DFT results

According to DFT (LDA), Cs2LiGaH4F2 (space group C2/m) (-2% uniaxial strain along [001]) has an electron effective mass of 0.55 mₑ.
At the DFT-r2SCAN level, BeTeO4 (space group I-4) shows an electron effective mass of 0.66 mₑ.
According to mBJ, alarsite (aluminum orthoarsenate) has an electron effective mass of 0.68 mₑ.
At the rev-vdW-DF2 level, Ge2SSe (space group P21/m) (-0.8% uniaxial strain along [100]) shows an electron effective mass of 0.25 mₑ.
According to DFT-PBEsol, BaMg2P2 (space group P-3m1) (+2.25% biaxial strain in the (0001) plane) has an electron effective mass of 0.38 mₑ.
At the DFT-PBEsol level, MgCd3S2Se2 (space group Amm2) (+2.4% biaxial strain in the (010) plane) shows an electron effective mass of 0.11 mₑ.
According to GLLB-SC, Al3B5N8 (space group Pmm2) (at 1 GPa) has an electron effective mass of 0.55 mₑ.
According to DFT-PBEsol, Ga5P2AsSb2 (space group Cm) has an electron effective mass of 0.04 mₑ.
According to vdW-DF2, ZnSnO3 (space group Pca21) has an electron effective mass of 0.15 mₑ.
At the PBE+D3(BJ) level, cubic BaCl2 (space group Fm-3m) (+1.5% uniaxial strain along [001], other dimensions held) shows an electron effective mass of 0.35 mₑ.
At the rVV10 level, SnGe4SeTe4 (space group Cm) (remark: doubtful: it relaxed to a cell whose proportions differ from the given one's by over 8%) shows an electron effective mass of 0.24 mₑ.
According to r2SCAN+SOC, GeSi5C6 (space group P3m1) (on the lattice of SnSi5C6) has an electron effective mass of 0.45 mₑ.